Computed values

Formula & Symmetry & Case & Method & Mean density of states in a window of roughly ±0.2 eV centred on E$_{F}$ [states/eV per atom] & Near-E$_{F}$ spin polarization [%] & Maximum site-projected spin moment [μB] \\
\hline
Ti3In2 & - & (10-11) film, about 8 Å thick ({411} on the underlying cubic axes), with Tl for the outermost In & PBEsol & 1.289 & -15.69 & 0.835 \\
FeMn$_{2}$Sn & F$\bar{4}$3m, cubic & (110) slab, slab thickness = 6.3 Å & HISS & 0.327 & -21.25 & 4.484 \\